First-principles data

With DFT-r2SCAN, we obtain for GaLa5 in C2/m an average Bader charge of La of 0.31 e and an average Bader charge of Ga of -1.57 e.

Calculations on Fe2NiBr8 in C2/m with r2SCAN+U+rVV10 yield an average Bader charge of Ni of 1.02 e, an average Bader charge of Fe of 1.41 e and an average Bader charge of Br of -0.48 e.

Calculations on C12H12O3S in P-1 with r2SCAN+rVV10 yield an average Bader charge of C of 0.19 e, an average Bader charge of H of 0.11 e, an average Bader charge of O of -1.22 e and an average Bader charge of S of 0.09 e.

With DFT-r2SCAN, we obtain for ScPdCu4 in F-43m an average Bader charge of Sc of 1.64 e, an average Bader charge of Pd of -0.68 e and an average Bader charge of Cu of -0.24 e.

Calculations on VPtTe4 in P2/m with r2SCAN+rVV10 yield an average Bader charge of Pt of -0.43 e, an average Bader charge of V of 1.12 e and an average Bader charge of Te of -0.17 e.

With DFT-r2SCAN, we obtain for Al24Pt9Sc4 in P-1 an average Bader charge of Sc of 1.49 e, an average Bader charge of Pt of -4.72 e and an average Bader charge of Al of 1.52 e.

With DFT-r2SCAN, we obtain for Ag2Mg3Sc2 in C2/m an average Bader charge of Sc of 1.44 e, an average Bader charge of Mg of 0.67 e and an average Bader charge of Ag of -2.45 e.

With DFT-r2SCAN, we obtain for In3Au4AgBa2 in P-4m2 an average Bader charge of Ba of 1.35 e, an average Bader charge of Ag of -0.11 e, an average Bader charge of Au of -0.95 e and an average Bader charge of In of 0.40 e.

Calculations on KRb2SbF6 in R3 with DFT-r2SCAN yield an average Bader charge of Rb of 0.90 e, an average Bader charge of K of 0.90 e, an average Bader charge of Sb of 2.21 e and an average Bader charge of F of -0.82 e.

Calculations on Ga3ZnAg4 in Immm with DFT-r2SCAN yield an average Bader charge of Ag of -0.14 e, an average Bader charge of Zn of 0.18 e and an average Bader charge of Ga of 0.12 e.

Calculations on ordered NbW0.2Mo0.8 in P4/mmm with DFT-r2SCAN yield an average Bader charge of Nb of 0.59 e, an average Bader charge of W of -0.72 e and an average Bader charge of Mo of -0.56 e.

Calculations on Pd12CrV3 in P4/mmm with DFT-r2SCAN yield an average Bader charge of V of 1.27 e, an average Bader charge of Cr of 0.99 e and an average Bader charge of Pd of -0.40 e.